Computed values

Task: estimate the GW (G0W0 from r2SCAN) result for ZnMg₂O₃ (space group No. 71).
Answer: computed energy band gap 5.37 eV

Task: estimate the MACE-MPA-0 (machine-learned potential) result for Al₃RhSc₃Si₂ (space group No. 189).
Answer: bulk modulus K 103 GPa

Task: estimate the PBEsol result for RuIn3 (space group P42/mnm) (-2.4% biaxial strain in the (110) plane).
Answer: energy difference ΔE with respect to the unstrained lattice 14.92 meV per atom and average in-plane normal stress (+ tensile, − compressive) -4.594 GPa

Task: estimate the HISS result for Cd₄S₃Se (space group No. 139) (under uniaxial strain of +1% in the [100] direction).
Answer: atomic volume 20.8 Å³/atom